Calculated properties

Mg5Te4Se [P3m1] by r2SCAN and r2SCAN+rVV10 => n (E ⊥ c) 2.196, refractive index for polarisation parallel to the c-axis 2.220
Al4ZnCa3O10 [Pca2_1] by DFT (r2SCAN) => n_a 1.715, refractive index n_b (E ∥ b) 1.720, refractive index for polarisation parallel to the c-axis 1.714
AlCuTeS [I2_12_12_1] by DFT (r2SCAN) => n_a 2.720, refractive index n_b (E ∥ b) 2.708, refractive index for polarisation parallel to the c-axis 2.734
ordered Ga0.5Al0.5N [P3m1] by DFT (r2SCAN) => n (E ⊥ c) 2.171, refractive index for polarisation parallel to the c-axis 2.202
4H-SnS2 by r2SCAN and r2SCAN+rVV10 => n (E ⊥ c) 2.726, refractive index for polarisation parallel to the c-axis 2.257; vs observed: SnS2 (P-3m1): refractive index = 2.85 (in the basal plane), refractive index = 2.16 (along c)
AgBS2 [R3c] by DFT (r2SCAN) => n (E ⊥ c) 2.376, refractive index for polarisation parallel to the c-axis 2.001
Zn2CdMgO4 [I-42m] by DFT (r2SCAN) => n (E ⊥ c) 2.049, refractive index for polarisation parallel to the c-axis 2.047
AlZnSbTe [R3m] by r2SCAN and r2SCAN+rVV10 => n (E ⊥ c) 2.993, refractive index for polarisation parallel to the c-axis 3.024